When In2Ti9N8 (P-3m1) is calculated with DFT-PBEsol, the bulk modulus is 216 GPa. We ran DFT (r2SCAN) on AuZn2 (I4/mmm) and found that its bulk modulus is 112 GPa. When YPt3O6 (Cmmm) is calculated with DFT-PBEsol, the bulk modulus is 214 GPa. When Lu5CN4 (P4/nmm) is calculated with DFT (r2SCAN), the bulk modulus is 175 GPa. When LuHf3Pt4Sn4 (P-43m) is calculated with DFT (r2SCAN), the bulk modulus is 141 GPa. We ran DFT (r2SCAN) on AlIrO4 (I4_1md) and found that its bulk modulus is 252 GPa. When Hf3TiO8 (P-1) is calculated with DFT (r2SCAN), the bulk modulus is 191 GPa. We ran DFT (r2SCAN) on Ba3Al2O5Te (P2_13) and found that its bulk modulus is 70 GPa. We ran DFT (r2SCAN) on eta-Mn3N2 and found that its bulk modulus is 138 GPa. When AcPtAs (P213) is calculated with DFT (r2SCAN), the bulk modulus is 88 GPa. When LiSc2O3 (Immm) is calculated with DFT (r2SCAN), the bulk modulus is 160 GPa. We ran r²SCAN+rVV10 on Bi2GeTe4 (R-3m) and found that its bulk modulus is 32 GPa. When Fe3Se (Pmmn) is calculated with DFT (r2SCAN), the bulk modulus is 43 GPa. We ran r²SCAN+U on Fe3WO6 (P1) and found that its bulk modulus is 151 GPa. When Na5NiO4 (Pbca) is calculated with DFT (r2SCAN), the bulk modulus is 45 GPa. When Sb2Te (P-3m1) is calculated with r²SCAN+D4, the bulk modulus is 58 GPa. When Ce3MnC3 (Cmcm) is calculated with DFT (r2SCAN), the bulk modulus is 99 GPa. We ran r²SCAN+rVV10 on Ag2TeS (Cmc2_1) and found that its bulk modulus is 50 GPa. We ran DFT (r2SCAN) on Sc15Ti16N32 (P-4m2) and found that its bulk modulus is 246 GPa. We ran r²SCAN+U on FeNb11O12 (I4/mmm) and found that its bulk modulus is 245 GPa. When BiInSe3 (R3m) is calculated with r²SCAN+rVV10, the bulk modulus is 35 GPa. When pucherite (BiVO4) is calculated with r²SCAN+U, the bulk modulus is 89 GPa. Experimentally, BiVO4 (C2/c) has a bulk modulus of 150 GPa. We ran DFT (r2SCAN) on KBe4As3 (P4/mmm) and found that its bulk modulus is 49 GPa. We ran DFT (r2SCAN) on La3Cu3BiSb3 (R3c) and found that its bulk modulus is 72 GPa.